DFT results

[PET-OMat-S (machine-learned potential)] Co2NiSi2 (#160): elastic constant C44 = 66.48 GPa, νH = 0.341, aggregate compressional wave velocity VP = 6.374 km s⁻¹, vt (polycrystal) = 3.131 km s⁻¹, θD from elastic constants = 472.1 K